First-principles data

Calculations on monoclinic Pb$_{6}$S$_{5}$Se (#12) with GGA-PBE yield a cell parameter a of 13.49 Å, a b lattice parameter of 6.035 Å, a unit-cell edge length c of 8.537 Å, a ρ of 7.465 g/cm^3, a nearest-neighbor distance averaged over all atoms of 2.995 Å and a cell angle beta (conventional cell) of 108.4 degrees.

With GGA-PBEsol, we obtain for a gallium dopant on a silicon site (GaSi) in zinc-blende Si$_{0.5}$Ge$_{0.5}$ (doped with 12.5% gallium) a cell parameter a of 5.574 Å, an average bond length at the dopant site (4 nearest neighbors) of 2.423 Å and a relative variation of the volume per atom of 0.896 %.

With rev-vdW-DF2, we obtain for 2H-WTe$_{2}$ a cell parameter a of 3.536 Å, a unit-cell edge length c of 14.11 Å, a ρ of 9.543 g/cm^3, a nearest-neighbor distance averaged over all atoms of 2.737 Å and an average interlayer distance d of 7.057 Å. Measurements on WTe2 (orthorhombic, Pmn21) find a density of 9.43 g/cm³ (298 K).

With GGA-PBEsol, we obtain for AlCu (R-3m) a cell parameter a of 2.754 Å and a unit-cell edge length c of 12.19 Å.

Calculations on Ga8Se7S (P1) with PBE+D3(BJ) yield a cell parameter a of 3.754 Å, a b lattice parameter of 6.493 Å and a unit-cell edge length c of 16.24 Å.

Calculations on tetragonal Co$_{2}$AgCu (#99) with GGA-PBE yield a cell parameter a of 2.687 Å, a unit-cell edge length c of 7.193 Å, a ρ of 9.251 g/cm^3, a nearest-neighbor distance averaged over all atoms of 2.499 Å and a minimum distance between any two atoms of 2.378 Å.

With GGA-PBEsol, we obtain for a magnesium dopant on a titanium site (MgTi) in cubic TiCo (#221) (1 of 16 replaced) a cell parameter a of 2.937 Å, an average bond length at the dopant site (8 nearest neighbors) of 2.622 Å and a relative variation of the volume per atom of 0.130 %.

Calculations on a copper dopant on a magnesium site (CuMg) (site 1 of 2) in rhombohedral Mg$_{2}$TiGeO$_{6}$ (#146) (1 of 8 replaced) with GGA-PBEsol yield a cell parameter a of 5.017 Å, a unit-cell edge length c of 13.77 Å, an average bond length at the dopant site (6 nearest neighbors) of 2.100 Å and a relative variation of the volume per atom of -0.107 %.

Calculations on stage-2 LiC$_{12}$ with PBE+D3(BJ) yield a cell parameter a of 4.286 Å, a unit-cell edge length c of 6.961 Å, a ρ of 2.266 g/cm^3, a nearest-neighbor distance averaged over all atoms of 1.498 Å and an average interlayer distance d of 6.961 Å. Measurements on it find a = 4.288, c = 7.065 Å (second-stage graphite intercalation compound).

With PBE+D3(BJ), we obtain for CaNiPI (R3m) a cell parameter a of 3.852 Å, a unit-cell edge length c of 21.97 Å, a ρ of 4.529 g/cm^3, a nearest-neighbor distance averaged over all atoms of 2.619 Å and an average interlayer distance d of 7.324 Å.

With GGA-PBEsol, we obtain for rh-In$_{2}$O$_{3}$ a cell parameter a of 5.518 Å, a unit-cell edge length c of 14.55 Å, a ρ of 7.209 g/cm^3, a nearest-neighbor distance averaged over all atoms of 2.133 Å and a minimum distance between any two atoms of 2.133 Å. When it is measured, a = 5.487, c = 14.51 Å (α, corundum) and the density is 7.31 g/cm³ (corundum type, calculated from cell).

Calculations on tetragonal ordered Hf$_{0.875}$Zr$_{0.125}$C (#123) with GGA-PBE yield a cell parameter a of 4.654 Å and a unit-cell edge length c of 9.310 Å.

With r²SCAN, we obtain for monoclinic ordered Hf$_{0.125}$Zr$_{0.875}$N (#12) a cell parameter a of 11.22 Å, a b lattice parameter of 6.482 Å and a unit-cell edge length c of 5.601 Å.

With GGA-PBEsol, we obtain for a chlorine dopant on an oxygen site (ClO) (site 2 of 2) in tetragonal SrCaAu$_{4}$O$_{8}$ (#82) (doped with 12.5% chlorine) a cell parameter a of 6.197 Å, a unit-cell edge length c of 10.52 Å, an average bond length at the dopant site (2 nearest neighbors) of 2.349 Å and a relative variation of the volume per atom of 8.252 %.

Calculations on monoclinic ordered Ga$_{0.8}$Al$_{0.2}$Sb (#8) with LDA yield a cell parameter a of 7.415 Å, a b lattice parameter of 4.284 Å and a unit-cell edge length c of 17.63 Å.

With PBE+D3(BJ), we obtain for an indium dopant on a tungsten site (InW) (next to 6 S) in trigonal ordered WS$_{1.5}$Te$_{0.5}$ (#164) (doped with 25% indium) a cell parameter a of 3.315 Å, a unit-cell edge length c of 25.18 Å, an average bond length at the dopant site (6 nearest neighbors) of 2.584 Å and a relative variation of the volume per atom of 5.190 %.